Computed values

When PdPS (space group Pbcn) is calculated with r²SCAN+rVV10, the exfoliation energy (E_exf) is 28.8 meV Å⁻², the E_exfol/atom is 78 meV/atom, the IE (monolayer) is 5.98 eV and the electron affinity of the monolayer is 4.57 eV.
We ran r²SCAN+rVV10 on triclinic GeSeTe (space group P1) and found that its exfoliation energy (E_exf) is 15.3 meV Å⁻², its E_exfol/atom is 64 meV/atom and its electrostatic potential step across the monolayer is 0.11 eV.
We ran r²SCAN+rVV10 on monoclinic Au₂IrSr₈ (space group C2/m) and found that its exfoliation energy (E_exf) is 43.0 meV Å⁻², its E_exfol/atom is 244 meV/atom, its monolayer density of states at the Fermi level is 0.64 per eV per atom, its work function W of the 2D sheet is 2.67 eV and its single-layer thickness (outermost atoms, center to center) is 5.16 Å.
We ran r²SCAN+rVV10 on monoclinic InMo₆Te₆ (space group C2/m) and found that its exfoliation energy (E_exf) is 21.7 meV Å⁻², its E_exfol/atom is 78 meV/atom, its monolayer density of states at the Fermi level is 0.44 per eV per atom, its work function W of the 2D sheet is 4.88 eV and its single-layer thickness (outermost atoms, center to center) is 6.39 Å.
We ran r²SCAN+rVV10 on HfMo2O8 (space group P-31c) and found that its exfoliation energy (E_exf) is 31.7 meV Å⁻², its E_exfol/atom is 84 meV/atom, its IE (monolayer) is 9.29 eV and its electron affinity of the monolayer is 5.19 eV.
We ran r²SCAN+rVV10 on C12H18Cu4I4N4 (space group P-1) and found that its exfoliation energy (E_exf) is 21.2 meV Å⁻², its E_exfol/atom is 38 meV/atom, its IE (monolayer) is 3.64 eV and its electron affinity of the monolayer is 1.65 eV.
When rhombohedral Bi₂GeTe₄ (space group R3̄m) is calculated with r²SCAN+rVV10, the exfoliation energy (E_exf) is 18.7 meV Å⁻², the E_exfol/atom is 44 meV/atom and the IE (monolayer) is 5.35 eV.
We ran r²SCAN+rVV10 on orthorhombic In₄SSe₃ (space group Pmn2₁) and found that its exfoliation energy (E_exf) is 11.5 meV Å⁻², its E_exfol/atom is 38 meV/atom, its exfoliation energy for a more favorable stacking order is 26.8 meV Å⁻² and its IE (monolayer) is 5.48 eV.
When rhombohedral Ba₈PdPt₃ (space group R3̄m) is calculated with r²SCAN+rVV10, the exfoliation energy (E_exf) is 32.3 meV Å⁻², the E_exfol/atom is 194 meV/atom, the monolayer density of states at the Fermi level is 0.90 per eV per atom, the work function W of the 2D sheet is 2.52 eV and the monolayer total magnetic moment is 0.79 μB per formula unit.
When InTaSe4 (space group C2/m) is calculated with r²SCAN+rVV10, the exfoliation energy (E_exf) is 19.2 meV Å⁻², the E_exfol/atom is 79 meV/atom and the IE (monolayer) is 5.69 eV.
We ran r²SCAN+rVV10 on monoclinic FeTe₄V (space group C2/m) and found that its exfoliation energy (E_exf) is 22.9 meV Å⁻², its E_exfol/atom is 92 meV/atom, its monolayer density of states at the Fermi level is 0.57 per eV per atom, its work function W of the 2D sheet is 4.96 eV and its monolayer total magnetic moment is 3.88 μB per formula unit.
We ran r²SCAN+rVV10 on Ag3MgCl8 (space group C2/m) and found that its exfoliation energy (E_exf) is 13.6 meV Å⁻², its E_exfol/atom is 56 meV/atom, its monolayer density of states at the Fermi level is 0.39 per eV per atom, its work function W of the 2D sheet is 7.06 eV and its monolayer total magnetic moment is 2.78 μB per formula unit.
When orthorhombic Br₂FeO₂Sc (space group Pmm2) is calculated with r²SCAN+U+rVV10, the exfoliation energy (E_exf) is 14.9 meV Å⁻², the E_exfol/atom is 34 meV/atom, the electrostatic potential step across the monolayer is 0.34 eV, the single-layer thickness (outermost atoms, center to center) is 5.64 Å and the relaxation strain of the exfoliated layer is 0.0 %.
When Al2Se3 (space group P3m1) is calculated with r²SCAN+rVV10, the exfoliation energy (E_exf) is 22.0 meV Å⁻², the E_exfol/atom is 54 meV/atom, the exfoliation energy for a more favorable stacking order is 22.5 meV Å⁻² and the electrostatic potential step across the monolayer is 1.94 eV.
We ran r²SCAN+rVV10 on monoclinic MnSe₅ (space group P2/m) and found that its exfoliation energy (E_exf) is 20.5 meV Å⁻², its E_exfol/atom is 79 meV/atom, its IE (monolayer) is 5.70 eV and its electron affinity of the monolayer is 5.03 eV.
When monoclinic S₆Ta₂W (space group C2/m) is calculated with r²SCAN+rVV10, the exfoliation energy (E_exf) is 22.6 meV Å⁻², the E_exfol/atom is 73 meV/atom, the exfoliation energy for a more favorable stacking order is 23.9 meV Å⁻², the monolayer density of states at the Fermi level is 0.24 per eV per atom and the monolayer band overlap is 0.12 eV.
When CaLaCu (space group I4mm) is calculated with r²SCAN+rVV10, the exfoliation energy (E_exf) is 79.4 meV Å⁻², the E_exfol/atom is 340 meV/atom, the monolayer density of states at the Fermi level is 0.71 per eV per atom, the electrostatic potential step across the monolayer is 0.10 eV and the single-layer thickness (outermost atoms, center to center) is 3.40 Å.
When rhombohedral BFeY₂ (space group R3m) is calculated with r²SCAN+rVV10, the exfoliation energy (E_exf) is 104.0 meV Å⁻², the E_exfol/atom is 299 meV/atom, the monolayer density of states at the Fermi level is 0.30 per eV per atom, the work function W of the 2D sheet is 3.59 eV and the monolayer total magnetic moment is 0.55 μB per formula unit.
When trigonal CSSeTa₂ (space group P3m1) is calculated with r²SCAN+rVV10, the exfoliation energy (E_exf) is 26.0 meV Å⁻², the E_exfol/atom is 49 meV/atom, the monolayer density of states at the Fermi level is 0.20 per eV per atom, the electrostatic potential step across the monolayer is 0.59 eV and the single-layer thickness (outermost atoms, center to center) is 5.72 Å.
When rhombohedral magnesium telluride (MgTe) (space group R3̄m) is calculated with r²SCAN+rVV10, the exfoliation energy (E_exf) is 11.8 meV Å⁻², the E_exfol/atom is 55 meV/atom and the exfoliation energy for a more favorable stacking order is 12.7 meV Å⁻².
We ran r²SCAN+rVV10 on monoclinic Cu₃I₂O₆Se₂ (space group C2/m) and found that its exfoliation energy (E_exf) is 13.0 meV Å⁻², its E_exfol/atom is 28 meV/atom and its IE (monolayer) is 6.45 eV.
When rhombohedral GaHSSi₂ (space group R3m) is calculated with r²SCAN+rVV10, the exfoliation energy (E_exf) is 12.8 meV Å⁻², the E_exfol/atom is 31 meV/atom, the electrostatic potential step across the monolayer is 0.56 eV, the single-layer thickness (outermost atoms, center to center) is 5.67 Å and the relaxation strain of the exfoliated layer is 0.0 %.
When monoclinic C₇H₇NO₆Zn (space group C2/c) is calculated with r²SCAN+rVV10, the exfoliation energy (E_exf) is 30.0 meV Å⁻², the E_exfol/atom is 81 meV/atom, the E_exf (unrelaxed layer) is 42.6 meV Å⁻² and the IE (monolayer) is 6.60 eV.
When monoclinic CrSiTe₄ (space group C2/m) is calculated with r²SCAN+rVV10, the exfoliation energy (E_exf) is 19.9 meV Å⁻², the E_exfol/atom is 85 meV/atom, the E_exf (unrelaxed layer) is 26.8 meV Å⁻², the monolayer density of states at the Fermi level is 0.21 per eV per atom and the work function W of the 2D sheet is 5.26 eV.
When triclinic I₂PdTe (space group P1̄) is calculated with r²SCAN+rVV10, the exfoliation energy (E_exf) is 19.5 meV Å⁻², the E_exfol/atom is 71 meV/atom and the IE (monolayer) is 5.91 eV.
When monoclinic Mn₂NbS₆ (space group C2/m) is calculated with r²SCAN+rVV10, the exfoliation energy (E_exf) is 20.2 meV Å⁻², the E_exfol/atom is 65 meV/atom, the exfoliation energy for a more favorable stacking order is 21.5 meV Å⁻², the monolayer density of states at the Fermi level is 0.29 per eV per atom and the work function W of the 2D sheet is 5.51 eV.
We ran r²SCAN+U+rVV10 on triclinic F₁₂MnTa₂ (space group P1̄) and found that its exfoliation energy (E_exf) is 17.3 meV Å⁻², its E_exfol/atom is 28 meV/atom and its IE (monolayer) is 8.24 eV.
We ran r²SCAN+rVV10 on trigonal zirconium diselenide (ZrSe₂) (space group P3̄m1) and found that its exfoliation energy (E_exf) is 18.9 meV Å⁻², its E_exfol/atom is 78 meV/atom, its IE (monolayer) is 5.98 eV and its electron affinity of the monolayer is 5.15 eV.
We ran r²SCAN+rVV10 on SrSn2I6 (space group C2/m) and found that its exfoliation energy (E_exf) is 10.7 meV Å⁻², its E_exfol/atom is 65 meV/atom and its IE (monolayer) is 6.16 eV.
We ran r²SCAN+rVV10 on rhombohedral lutetium(III) chloride (LuCl₃) (space group R3̄) and found that its exfoliation energy (E_exf) is 10.1 meV Å⁻², its E_exfol/atom is 48 meV/atom, its IE (monolayer) is 8.60 eV and its electron affinity of the monolayer is 2.88 eV.
When In2Se5 (space group Cc) is calculated with r²SCAN+rVV10, the exfoliation energy (E_exf) is 21.2 meV Å⁻², the E_exfol/atom is 96 meV/atom, the IE (monolayer) is 5.58 eV and the electron affinity of the monolayer is 3.66 eV.
When monoclinic diboron trisulfide (B₂S₃) (space group P2₁/c) is calculated with r²SCAN+rVV10, the exfoliation energy (E_exf) is 13.2 meV Å⁻², the E_exfol/atom is 75 meV/atom, the IE (monolayer) is 6.71 eV, the electron affinity of the monolayer is 3.66 eV and the single-layer thickness (outermost atoms, center to center) is 1.84 Å.